formula  symmetry  system  theory  result
VNb2HfO8  Cmmm  -  PBEsol  mean density of states in a window of roughly ±0.4 eV centred on E_F 0.413 states/eV per atom; spin polarization ratio near the Fermi energy 65.65 %; highest spin moment of any atom 1.528 μB
LaScFe2O6  R3  neutral Sc-on-Fe antisite (site 1 of 2), 40-atom cell  PBEsol  mean density of states in a window of roughly ±0.4 eV centred on E_F 0.448 states/eV per atom; spin polarization ratio near the Fermi energy -89.77 %; total magnetic moment per cell 19 μB; highest spin moment of any atom 3.358 μB
MoAl₄  No. 8  bismuth atom occupying an aluminum lattice site (site 1 of 7), doped with 2.08% bismuth  PBEsol  mean density of states in a window of roughly ±0.4 eV centred on E_F 0.300 states/eV per atom
Zn2Ag4YSr9  Cm  mid pair  r2SCAN  mean density of states in a window of roughly ±0.4 eV centred on E_F 0.828 states/eV per atom